First-principles data

At the r2SCAN+rVV10 level, the etch step (*O)3Si(CH3) + HF(g) + H2O(g) → (*O)3SiF + CH4(g) + H2O(g) (HF replacing CH3, with H2O as the proton's relay) on amorphous SiO2 with 4.1 Si-CH3 per nm² (reactant-state bonds at one Si centre: r(Si–O) = 1.62/1.64/1.67 Å, r(Si–C) = 1.85 Å, cell area = 1.45 nm²) (remark: one patch of a glass that a learned potential made; one site of one small amorphous model) shows a QTAIM charge of the reacting Si atom in the transition state of 3.26 e, a QTAIM charge of the reacting C atom in the transition state of -0.71 e, a QTAIM charge of the reacting F atom in the transition state of -0.87 e and a QTAIM charge of the reacting O atom in the transition state of -1.14 e.